1. ordered Ge1.5Si1.5N4 (space group R3), Sb replacing Ge, 1 out of 6: mBJ (remark: doubtful) net spin moment of the cell 1 μB
2. MgMn3F8 (space group Immm), neutral O interstitial, 24 atoms per supercell: DFT-PBEsol net spin moment of the cell 10 μB
3. ordered W0.5Mo0.5O3 (space group P4mm), vanadium replacing Mo, 1 out of 4: LDA+U (remark: doubtful) net spin moment of the cell 0.098 μB, largest spin moment on one atom 0.007 μB
4. Li2TaPO6 (space group R3), W replacing P, 1 out of 4: DFT-PBEsol (remark: doubtful) net spin moment of the cell 0.332 μB, largest spin moment on one atom 0.177 μB
5. cubic boron antimonide, neutral Sb vacancy defect, 32 atoms per supercell: PBE+D3(BJ) net spin moment of the cell 1 μB, largest spin moment on one atom 0.242 μB
6. K4SnTe4 (space group P-43m), As replacing Te, 25% As substitution: DFT (LDA) net spin moment of the cell 1 μB, largest spin moment on one atom 0.781 μB
7. ordered Mg0.5Zn0.5O (space group Cm), neutral Mg vacancy defect (site 2 of 3), 36 atoms per supercell: DFT-PBE net spin moment of the cell 2 μB, largest spin moment on one atom 0.300 μB
8. NaO (space group P-62m), neutral Na vacancy (site 1 of 2), 36-atom cell: RPBE net spin moment of the cell 1 μB, largest spin moment on one atom 0.158 μB
9. O3-NaTiO2, neutral Ti-on-Na antisite defect, 28 atoms per supercell: PW91 (remark: doubtful) net spin moment of the cell 2.593 μB
10. carbon, substitutional N dopant in a sheet, 1 out of 32: DFT-HSE06 (remark: doubtful) net spin moment of the cell 1 μB
11. titanium orthosilicate (space group C2), F replacing O (site 4 of 5), 4.17% F substitution: DFT-PBE net spin moment of the cell 1 μB, largest spin moment on one atom 0.115 μB
12. PbSiC2 (space group P-4m2), In substituting for Pb, 1 in 8: DFT-PBE (remark: doubtful) net spin moment of the cell 0.002 μB, largest spin moment on one atom 0.000 μB